Calculated properties

transition-state theory on rev-vdW-DF2//r2SCAN+rVV10 predicts that the reaction Br* + H* → HBr(g) (recombinative desorption) at the two atoms of one dimer (Si-Br and Si-H) on otherwise hydrogen-covered silicon (001)-(2×1) surface (in-plane supercell area 2.36 nm²) (remark: r2SCAN+rVV10 missed its lab check on barriers; a lower path may exist; the products lie above the transition state) has a log10 k (k in s⁻¹) at 400 °C of -6.2, a log10 k (k in s⁻¹) at 600 °C of -1.5, a log10 k (k in s⁻¹) at 800 °C of 1.5 and a log10 k (k in s⁻¹) at 1000 °C of 3.6.
transition-state theory on rev-vdW-DF2//r2SCAN+rVV10 predicts that the reaction SiHCl3(g) → SiHCl2* + Cl* (dissociative adsorption; the two halves go to the two atoms of one dimer) at whichever two nearby dimer atoms give the lowest path (bare Ge and bare Ge) on clean Si(001)-(2×1) with the top three layers replaced by Ge (in-plane supercell area 2.36 nm²) (remark: r2SCAN+rVV10 missed its lab check on barriers) has a log10(k/s⁻¹) from the adsorbed state at 800 °C of 9.5 and a log10(k/s⁻¹) from the adsorbed state at 1000 °C of 9.8.
transition-state theory on ωB97M-V//r2SCAN+rVV10 predicts that the reaction Hf-O-H* + GaMe3 → Hf-O-GaMe2* + CH4 (next cycle's ligand exchange; following O-H* + HfCl4 → O-HfCl3* + HCl and then O-HfCl3* + H2O → O-HfCl2(OH)* + HCl and then O-HfCl2(OH)* + H2O → O-HfCl(OH)2* + HCl and then O-HfCl(OH)2* + H2O → O-Hf(OH)3* + HCl; the grafted Hf is bonded to one O and one OH of the surface) on low-cristobalite SiO2(101) with 4.9 single silanol groups per square nanometre (in-plane supercell area 1.63 nm²) (remark: r2SCAN+rVV10 missed its lab check on barriers) has a log10(k/s⁻¹) from the adsorbed state at 300 °C of 4.4 and a log10(k/s⁻¹) from the adsorbed state at 400 °C of 5.5.